Calculated properties

Within DFT (r2SCAN), SnSi11 in Cm (remark: doubtful: it includes the strain energy of another functional's geometry) is found to have an E_f of 0.1 eV per atom.

Within DFT (r2SCAN), Sn2Cu3Fe3 in #187 (remark: doubtful: it includes the strain energy of another functional's geometry) is found to have an E_f of 0.1 eV per atom.

Within PET-OMat-S (machine-learned potential), NiRu7 in #123 is found to have an E_f of 0.5 eV per atom.

Within DFT (r2SCAN), HfMoZrWO8 in P2 (remark: doubtful: it includes the strain energy of another functional's geometry) is found to have an E_f of -2.8 eV per atom.

Pb2NbZrO6 in P4/mmm was studied in DFT (PBEsol), where its E_f equals -2.3 eV per atom.

Within DFT (PBE), La2OsCo3 in P63/mmc is found to have an E_f of 0.0 eV per atom.

Bi2RuAlO6 in Pmm2 was studied in DFT (r2SCAN) (remark: doubtful: it includes the strain energy of another functional's geometry), where its E_f equals -1.6 eV per atom.

CrMg2B6 in #191 was studied in DFT (PBE), where its E_f equals -0.2 eV per atom.

Within PET-OMat-S (machine-learned potential), MnMo in #123 is found to have an E_f of 0.1 eV per atom.

In2Cu3Ni3 in #25 was studied in r2SCAN+rVV10 (remark: doubtful: it includes the strain energy of another functional's geometry), where its E_f equals -0.1 eV per atom.

ZnSnS2 in P4mm was studied in optB86b-vdW (remark: doubtful: it includes the strain energy of another functional's geometry), where its E_f equals -0.4 eV per atom.

Ti2CO2 in #139 was studied in r2SCAN+rVV10, where its E_f equals -1.3 eV per atom.

Within DFT (LDA), Ni2RuGe6 in #164 is found to have an E_f of -0.1 eV per atom.

ordered Al0.25In0.75P in #215 was studied in PET-OMat-S (machine-learned potential), where its E_f equals -0.3 eV per atom.

Within rev-vdW-DF2, In2PBr in #187 is found to have an E_f of -0.2 eV per atom.

AsO2 in P42/mnm was studied in rVV10 (remark: doubtful: it includes the strain energy of another functional's geometry), where its E_f equals -1.0 eV per atom. Experiment gives As2O4 (phase not stated) a formation enthalpy of -189.7 kcal/mol (298 K).

Within PET-MAD-S 1.6 (machine-learned potential), GeBiSbTe4 in I-4m2 is found to have an E_f of 0.0 eV per atom.

La2Fe2In in P4/mbm was studied in DFT (PBE), where its E_f equals -0.1 eV per atom.

Within PW91, SnNbSr2O6 in #123 is found to have an E_f of -2.6 eV per atom.

Ga6Ir7Gd4 in #229 was studied in PBE+U, where its E_f equals -0.7 eV per atom.

WSnS4 in Pmma was studied in r2SCAN+rVV10 (remark: doubtful: it relaxed to a cell whose proportions differ from the given one's by over 8%), where its E_f equals -0.4 eV per atom.

MnZrSr2O6 in #225 was studied in PBE+U, where its E_f equals -3.1 eV per atom.

Within PBE+U, Ni2Tl3O4 in Fddd is found to have an E_f of -0.8 eV per atom.

ordered W0.5Mo0.5Se3 in #99 was studied in DFT (PBE), where its E_f equals 0.1 eV per atom.